Calculated properties

Compound & Case & Functional & Remark & ⁶⁷Zn NQCC (C_Q) [MHz] \\
\hline
amorphous indium zinc oxide with an atomic In:Zn ratio of 2:1 & Zn atom (bonded to 4 O; 3.52 Å from the defect) at an O vacancy holding one H (charge +1; as H on metal; the missing O was bonded to 4 In; nearest metals In at 2.1 Å, In at 2.2 Å, In at 2.4 Å, In at 2.8 Å and Zn at 3.7 Å) & HSE06 on r²SCAN geometries & such values missed their lab check; a learned potential made the glass; the structure isn't a minimum in HSE06 & -23.3 \\